| Crystal | Symmetry | System | Functional | Remark | Result |
|---|---|---|---|---|---|
| MgNi4P2 | P42/mnm | - | r²SCAN | - | unit-cell parameter a 6.971 Å; unit-cell parameter c 3.465 Å |
| Au4Al3 | I4/mmm | - | r²SCAN | - | unit-cell parameter a 3.471 Å; unit-cell parameter c 19.12 Å |
| BaLa2Co(11-20) slab | R3m | film thickness 4.1 Å | vdW-DF-cx | - | N(E) within ~0.2 eV of EF 0.915 states/eV per atom |
| PdNi5Se8 | I-4m2 | - | HSE12 | - | N(E) within ~0.4 eV of EF 0.372 states/eV per atom |
| HfTe5 | Cmcm | Ta substituting for Hf (Ta_Hf), 1 out of 6 | HSE06 | doubtful: it includes the strain energy of another functional's geometry | energy of substitution 2.13 eV |
| Nb8Fe2PdSb4 | C2 | Ti substituting for Nb, 1 in 16 | PET-OMAD-S (machine-learned potential) | doubtful | energy of substitution -0.40 eV |
| CaSn2Se3 | C2/m | - | r²SCAN+rVV10 | - | volume 26.8 A^3/atom |
| LaAgGeTe3 | P21/m | neutral Ge-on-Te antisite (next to 1 Ag, 2 Ge and 3 La), 24-atom cell, from the pure elements | HSE06 | doubtful: it includes the strain energy of another functional's geometry | energy of formation 2.69 eV |
| Sc4Te4Se | C2/m | - | LDA | doubtful: it includes the strain energy of another functional's geometry | formation energy per atom -1.41 eV per atom |
| Rh3Ga4 | R-3m | - | r²SCAN+SOC | - | N(E) within ~0.4 eV of EF 0.414 states/eV per atom |
| In6PSb5(100) slab | C2 | film thickness 6.8 Å | HSE06 | - | computed min. direct gap 0.823 eV |
| Sr2P(11-20) slab | R-3m | film thickness 11.1 Å | r²SCAN | - | E_vac − EF 2.51 eV |
| SnSi3C2Ge2 | P3m1 | - | PBEsol | - | volume 16.9 A^3/atom |
| Mg14YMn | P-6m2 | neutral Mg vacancy (next to 10 Mg and 2 Y), 32-atom cell | AM05 | - | N(E) within ~0.4 eV of EF 0.597 states/eV per atom; spin polarisation near the Fermi level -14.08 %; net magnetic moment of the simulation cell (spin only) 8.078 μB; highest spin magnetic moment among all atomic sites 3.727 μB |
| TaMo3CN3 | P3m1 | - | PBEsol | - | N(E) within ~0.4 eV of EF 0.329 states/eV per atom |
| Fe5Pt2Pd2Ni(110) slab | P4mm | film thickness 7.5 Å | SevenNet-0 (machine-learned potential) | - | surface energy 1.43 J m-2 |
| HfV3C4 | R-3m | - | MACE-MPA-0 (machine-learned potential) | - | softest optical mode frequency at q = 0 (negative if unstable) 129.3 cm-1 |
| TaCrGaC(11-20) slab | P-3m1 | film thickness 7.5 Å | HSE06 | doubtful | E_vac − EF 3.88 eV |
| Mn3N2 | - | (101)-oriented film, ~11 Å thick, outermost Mn replaced by Fe | PBEsol | doubtful | average nearest-neighbor distance 1.854 Å; separation of the outermost nuclei along the surface normal 9.139 Å; shortest interatomic distance between a substituted site and the remainder of the film 1.749 Å |
| In3Ga2As5 | C2 | Sn substituting for As (Sn_As) (site 2 of 3), 1 out of 15 | HSE06 | - | computed width of the largest electronic gap close to EF 0.382 eV; computed energy separation between the highest filled and lowest empty states 0.000 eV |
| Zn2Ga4SeS7 | Pm | - | LDA | doubtful: it includes the strain energy of another functional's geometry | formation energy referenced to the R3m phases of ZnGa2Se4 and ZnGa2S4 2.671 meV per atom |
| RuAl2 | I4/mmm | vanadium substituting for Al, 1 out of 18 | r²SCAN+D3(BJ) | - | energy of substitution 1.37 eV |
| Sc3RhGa2(110) slab | P4/mmm | film thickness 4.6 Å | r²SCAN | - | surface energy 1.40 J m-2 |
| HfRu2FeC | P4/mmm | neutral Ru vacancy (V_Ru), 30-atom supercell, elemental reference states | r²SCAN | doubtful: the cells may be in different spin or electronic states, so their differences needn't come from the stated change | energy of formation 0.67 eV |
| Y2MnNiO6 | C2/m | neutral H interstitial, 40-atom cell | GAM | - | net magnetic moment of the simulation cell (spin only) 21 μB; highest spin magnetic moment among all atomic sites 3.146 μB |
| Mg3AuZn2 | P4/mmm | Cd substituting for Zn (Cd_Zn), 1 out of 8 | PBEsol | - | N(E) within ~0.4 eV of EF 0.294 states/eV per atom |
| Ru2Al3 | I4/mmm | Cu substituting for Ru (Cu_Ru), 1 out of 10 | HSE06 | - | energy of substitution 1.67 eV |
| PbSnSe2(100) slab | P4/nmm | film thickness 6.5 Å | r²SCAN | - | surface energy 0.40 J m-2 |
| Ac2Cd2AsPO2 | Imma | - | rSCAN | doubtful: it includes the strain energy of another functional's geometry | formation energy per atom -2.02 eV per atom |
| TiRuFeGe | F-43m | (110) surface, 8.3 Å film | PET-OMat-S (machine-learned potential) | - | surface energy 2.17 J m-2 |
| PtCoO2 | R-3m | Mn substituting for Pt, 1 in 7 | PBEsol | - | N(E) within ~0.4 eV of EF 0.311 states/eV per atom; spin polarisation near the Fermi level -0.20 %; net magnetic moment of the simulation cell (spin only) 4.013 μB; highest spin magnetic moment among all atomic sites 3.553 μB |
| TaNiSi | Pnma | (100) surface, 9.2 Å film | r²SCAN | - | surface energy 3.14 J m-2 |